Simulation summary

When the (101) surface of Zn3TeSe2 in Cc (ending in Zn over ZnTeSe2, from the bulk band edges) is calculated with HSE06, the electron affinity is 3.67 eV.
We ran HSE06 on KSb$_4$F$_{13}$ (110) in I-4 (half a layer of K termination above F, from the bulk band edges) and found that its electron affinity is 1.95 eV.
When the (10-10) surface of Na2UF6 in P-3 (ending in half a plane of Na over 2 F, from the bulk band edges) is calculated with r²SCAN+U, the electron affinity is 3.11 eV.
When Mg$_2$ScNbO$_6$ (11-20) in R3 (O termination above 2 O, from the bulk band edges) is calculated with r²SCAN, the electron affinity is 3.07 eV.
We ran HSE06 on KBi$_2$CuS$_4$ (100) in Cmc2$_1$ (KBi$_2$CuS$_4$ termination above KBi$_2$CuS$_4$, from the bulk band edges) and found that its electron affinity is 3.57 eV.
When Bi$_2$Si$_2$O$_7$ (010) in C2/m (Bi termination above 2 O, from the bulk band edges) is calculated with r²SCAN, the electron affinity is 2.81 eV.
When Mg$_2$ZnSeS$_2$ (100) in Cmc2$_1$ (ZnSe termination above S, from the bulk band edges) is calculated with HSE06, the electron affinity is 3.39 eV.
When MgB$_2$O$_4$ (100) in C2/c (B termination above 2 O, from the bulk band edges) is calculated with HSE06, the electron affinity is -0.83 eV.